Within r²SCAN, interstitial Cu at the Σ5 (310)[001] symmetric tilt grain boundary in diamond-cubic Si (most stable site, charge +1, one solute atom per 0.94 nm²) (remark: no finite-size charge correction) is found to have a shortest Cu-Si distance from the solute of 2.43 Å, a Bader charge of the Cu solute of 0.16 e and a Voronoi volume of the Cu solute of 16.9 Å³.
Cu substituting for Co at the coincidence interface of Si-terminated CoSi2(111) with Ti(0001) (lowest-energy site, 1 solute per 0.86 nm², 7:12 coincidence of surface cells, 10.9° rotation, Ti strained -2.2% and -2.2%) was studied in r²SCAN (remark: an idealized interface, with no sites tried inside the Ti; the partner has distorted; the host has moments that may be an artifact; the interface was relaxed in a higher electronic state), where its shortest Cu-Si distance from the solute equals 2.29 Å, its shortest Cu-Ti distance from the solute equals 2.65 Å, its Bader charge of the Cu solute equals -0.78 e, its Hirshfeld magnetic moment of the Cu solute equals 0.01 μB and its Voronoi volume of the Cu solute equals 12.2 Å³.
Within r²SCAN, Cu substituting for Si at the (112)[1-10] symmetric tilt grain boundary in C11b MoSi2 (most stable site, one solute atom per 0.82 nm²) is found to have a shortest Cu-Si distance from the solute of 2.17 Å, a shortest Cu-Mo distance from the solute of 2.54 Å, a Bader charge of the Cu solute of -0.42 e and a Voronoi volume of the Cu solute of 13.4 Å³.